When a random fcc Al0.917Mg0.083 solid solution is calculated with r²SCAN, the unit cell parameter a is 4.033 angstrom, the mean Al-Al bond distance is 2.846 angstrom, the ⟨d(Al-Mg)⟩ is 2.883 angstrom and the mean Mg-Mg bond distance is 2.881 angstrom. We ran LDA on vacancy-compensated Si-doped rocksalt Al0.75Sc0.25N (Si on 12.5% and vacancies on 4.17% of all cation sites) (stress-free, one quasi-random Al28Sc12Si6N48 cell) (remark: not checked against measurements) and found that its cell length a is 4.124 angstrom. We ran LDA on layered hexagonal phase of AlN with an erbium cation fraction of 8.33%, constrained to stay flat (stress-free, one quasi-random Al44Er4N48 cell) (remark: not checked against measurements) and found that its cell length a is 3.332 angstrom and its c-axis lattice parameter is 4.191 angstrom. When boron-doped wurtzite AlN (12.5% of cation sites) (stress-free, one quasi-random Al42B6N48 cell) is calculated with GGA-PBEsol (remark: not checked against measurements), the cell length a is 3.047 angstrom and the c-axis lattice parameter is 4.885 angstrom. We ran r2SCAN+rVV10 on Ca/Ti co-doped zinc-blende GaN (4.17% Ca and 4.17% Ti, as fractions of cation sites) (stress-free, one quasi-random Ga44Ca2Ti2N48 cell) (remark: not checked against measurements) and found that its cell length a is 4.524 angstrom. When Zn/Ta co-doped zinc-blende AlN (8.33% Zn and 4.17% Ta, as fractions of cation sites) (stress-free, one quasi-random Al42Zn4Ta2N48 cell) is calculated with r²SCAN (remark: not checked against measurements), the cell length a is 4.410 angstrom. When layered hexagonal phase of AlN with a scandium cation fraction of 20.8%, constrained to stay flat (stress-free, one quasi-random Al38Sc10N48 cell) is calculated with r²SCAN, the cell length a is 3.379 angstrom and the c-axis lattice parameter is 4.242 angstrom. We ran r²SCAN on CaCd2 (Imma) (axes a < b < c) and found that its cell length a is 4.930 angstrom, its lattice parameter b is 7.567 angstrom and its c-axis lattice parameter is 8.399 angstrom. We ran r2SCAN+rVV10 on F-substituted anatase TiO2 with 4 F on the O sublattice and 1 vacancy on the Ti sublattice per 8 f.u. (lowest arrangement found, stress-free, space group P2, the ideal anatase cell's axes a ≤ b) (remark: not checked against measurements) and found that its a-axis length is 3.809 angstrom, its lattice parameter b is 3.809 angstrom, its c-axis lattice constant is 9.335 angstrom, its V per formula unit is 33.86 Å³ and its largest deviation of α, β or γ from 90° is 0.5 deg. When orthorhombic yttrium nickel silicide YNi4Si (Cmmm, No. 65) (with the a axis shorter than b) is calculated with RPBE, the cell length a is 5.1278 angstrom, the lattice parameter b is 8.2578 angstrom and the c-axis lattice parameter is 3.9805 angstrom. When wurtzite ZnO with Li on 16.7% of the cation sites and Sc on 16.7% of the cation sites (stress-free, one quasi-random Zn32Li8Sc8O48 cell) is calculated with LDA (remark: not checked against measurements), the cell length a is 3.258 angstrom and the c-axis lattice parameter is 4.909 angstrom. When wurtzite AlN with Sc on 50% of the cation sites, with the dopants filling whole columns along c (stress-free, Al24Sc24N48 cell) is calculated with GGA-PBEsol, the cell length a is 3.409 angstrom and the c-axis lattice parameter is 4.692 angstrom.